DFT results

Crystal  System  Method  Remark  Segregation energy from the film's middle (negative if favorable) [eV per Hf]
unsupported 6-cation-layer ZrO₂ (-111) slab cleaved from the monoclinic P21/c phase  bare, doped with 1 Hf for Zr per 44 Å² cell, dopants in the outermost cation layer  LDA on r²SCAN+rVV10 geometries  the same calculation in r2SCAN+rVV10 missed its lab check  0.060